Calculated properties

tetragonal Ti5Mo (P4/mmm, #123) was studied in AM05, where its electronic DOS in a window of about ±0.2 eV centered on the Fermi energy equals 1.915 states/eV per atom.
hexagonal diruthenium trisilicide (P63/mmc, #194) was studied in r2SCAN, where its electronic DOS in a window of about ±0.2 eV centered on the Fermi energy equals 0.500 states/eV per atom.
trigonal LaMgAg2In2 (P-3m1, #164) (constrained to the SrMgAg2In2 lattice) was studied in SG4, where its electronic DOS in a window of about ±0.2 eV centered on the Fermi energy equals 0.612 states/eV per atom.
orthorhombic VMoIrAu (Pmmm, #47) was studied in WC, where its electronic DOS in a window of about ±0.2 eV centered on the Fermi energy equals 0.739 states/eV per atom and its avg. Fermi velocity vF equals 3.734 10⁵ m/s.